DFT results

crystal	symmetry	case	method	result
Ta5CuC4	P63/mmc	-	r²SCAN	average volume per atom 12.2 Å³ per atom
LiLu(NO3)4(011)	P1	-	r²SCAN	γ_surf 0.10 J m-2
GaC3N5	P2/m	-	r²SCAN+rVV10	average volume per atom 13.6 Å³ per atom
Hf2Si	I4/mcm	(332) surface	r²SCAN	work function 4.08 eV
AuGa3O6	P2/m	-	r²SCAN	ρ 6.11 g/cm3; energy relative to competing phases 42 meV/atom; energy of cohesion 4.46 eV per atom
GeV2O5	C2/c	-	r²SCAN	ρ 5.24 g/cm3; energy relative to competing phases 27 meV/atom; energy of cohesion 5.75 eV per atom
NiMnCr2O6	R3	-	r²SCAN+U	bulk modulus K 223 GPa
Cs40Na10CrAg9Bi20	P-1	-	r²SCAN	average volume per atom 47.1 Å³ per atom